Calculated properties

At the SevenNet-0 (machine-learned potential) level, a (11-20) slab of WC-type MoN (thickness t = 10.1 Å) shows a surface energy of 1.16 J/m2.
At the HSE06@PBE level, CdBiS2Cl in Pnma shows a theoretical electronic band gap of 2.89 eV.
At the rVV10 level, Sn2GeZnO4 in Pm shows an E_f of -1.29 eV/atom.
At the HSE06@PBE level, a (11-20) slab of Ga2AlP2As in P3m1 (thickness t = 5.9 Å) shows an E_vac − E_CBM of 4.82 eV.
At the PBE level, the (11-20) surface of LaRu3SiSb in P-6m2 (5.7 Å film) (remark: doubtful: it includes the strain energy of another functional's geometry) shows a surface energy of 1.26 J/m2.
According to r2SCAN, Zn substituting for Li (site 1 of 2) in Li2TaNbO6 in R3 (1 in 8) has a substitutional energy of 3.16 eV.
At the PBE level, IrPtCu2Al8 in P422 shows an average DOS within approximately ±0.4 eV of the Fermi level of 0.375 states/eV per atom, a highest zone-center phonon frequency of the computed cell of 325.2 cm^-1 and a ΔH_mix relative to PtCuAl4 (I422) and IrCuAl4 (I422) of -1.645 meV atom⁻¹.
According to PET-MAD-S 1.6 (machine-learned potential), Ti3WCu4 in I4mm has an E_f of -0.04 eV/atom.
At the LAK level, a sheet of In2Sb6Se6Te5S (remark: doubtful: it includes the strain energy of another functional's geometry) shows an E_mix (reference: InSb3Se3Te3 and InSb3Se3S3 sheets of the same type) of 20.20 meV atom⁻¹.
At the r2SCAN+rVV10 level, a thin (10-10)-oriented layer of Sc2AlN3 (t_film ≈ 8 Å, surface ∥ parent {211}_cubic, outermost Sc → Ga) shows a VBM depth below vacuum of 5.46 eV.
According to PBE, RhPt in R-3m has an average DOS within approximately ±0.4 eV of the Fermi level of 1.520 states/eV per atom.
At the HSE06@PBE level, Ga3AlAs2P2 in Cm shows a theoretical electronic band gap of 2.02 eV.
At the LDA level, a neutral Ga vacancy (next to 3 P and 1 Sb) in Ga4P2AsSb in R3m (32-atom cell) (remark: doubtful) shows a total magnetic moment per cell of 0.207 Bohr magnetons and a maximum site-projected spin moment of 0.038 Bohr magnetons.
According to r2SCAN, CdSeO3 in Pnma has a theoretical electronic band gap of 3.77 eV.
At the SevenNet-l3i5 (machine-learned potential) level, a neutral native oxygen interstitial in θ-Al2O3 in C2/m (Al-rich limit, 30-atom supercell) shows an E_form of 7.47 eV.
At the PBE+D3(BJ) level, a (11-20) slab of InGaAlAs3 in P3m1 (thickness t = 4.1 Å) shows a VBM depth below vacuum of 5.34 eV.